First-principles data

crystal & space group & system & functional & remark & result \\
\hline
cubic LiTaRuSi & F$\bar{4}$3m & - & r²SCAN+SOC & - & average electron effective mass 0.35 m₀ \\
rhombohedral ordered AlAs$_{0.4}$Sb$_{0.6}$ & R3m & neutral point defect As$_{\mathrm{Sb}}$ (site 2 of 3), 40-atom cell, from the pure elements & PBEsol & - & formation energy E$_{f}$ -0.62 eV \\
monoclinic ordered BaPt$_{3}$Sn$_{0.5}$Ge$_{0.5}$ & C2/m & neutral point defect V$_{\mathrm{Pt}}$ (site 1 of 2), 30-atom cell, from the pure elements & HSE06 & doubtful: it includes the strain energy of another functional's geometry & formation energy E$_{f}$ 0.88 eV \\
ZrZn3 & Pm-3m & neutral Zn-on-Zr antisite, 32-atom cell, Zr-rich & LDA & doubtful: it includes the strain energy of another functional's geometry & formation energy E$_{f}$ 2.47 eV \\
tetragonal Ag$_{3}$Cu$_{7}$ & P4/mmm & (101) surface plane, 8.4 Å film & HSE06 & - & D(E) averaged from about 0.2 eV below to about 0.2 eV above E$_{F}$ 0.257 states/eV per atom \\
tetragonal ordered CaRh$_{2}$In$_{0.5}$Ga$_{1.5}$ & P$\bar{4}$m2 & neutral point defect Rh$_{\mathrm{Ga}}$ (5-fold site), 30-atom cell, from the pure elements & r²SCAN & doubtful & formation energy E$_{f}$ 2.49 eV \\
monoclinic PtAuAg$_{2}$ & C2/m & - & PBEsol & - & bulk modulus B 171 GPa \\
monoclinic Ti$_{5}$NbNi$_{6}$Ag$_{3}$ & Cm & far pair & LDA & doubtful: it includes the strain energy of another functional's geometry & E$_{int}$ of the pair (< 0 for attraction) 0.009 eV \\
TaPd & P4/nmm & - & LDA & - & D(E) averaged from about 0.4 eV below to about 0.4 eV above E$_{F}$ 0.632 states/eV per atom \\
cubic Cs$_{2}$AgRhF$_{6}$ & Fm$\bar{3}$m & (110) surface plane, 6.2 Å film & r²SCAN & - & γ$_{surf}$ 0.43 J/m^2 \\
hexagonal Hf$_{3}$SnN$_{2}$ & P6$_{3}$/mmc & neutral point defect V$_{\mathrm{Hf}}$ (3-fold site), 36-atom cell & vdW-DF3-opt2 & - & D(E) averaged from about 0.4 eV below to about 0.4 eV above E$_{F}$ 0.354 states/eV per atom \\
cubic Sr$_{3}$MgP & Pm$\bar{3}$m & point defect Se$_{\mathrm{P}}$, 1 in 8 & AM05 & - & D(E) averaged from about 0.4 eV below to about 0.4 eV above E$_{F}$ 0.895 states/eV per atom \\